Calculated properties

HSE06 gives Cl₁₂KMn₅ [P2₁/m, #11] a sizes of the largest moments within atomic spheres (Mn) of 4.52 μB. HSE06 gives MoO₆PaSr [P3̄1c, #163] a sizes of the largest moments within atomic spheres (Mo) of 0.52 μB.